Simulation summary

[RPBE//rev-vdW-DF2] CHOH* → CH* + OH* on Si-terminated NbSi2(10-12) (remark: the surface itself rearranges): forward barrier E_a,fwd, referenced to the adsorbed reactant = 0.46 eV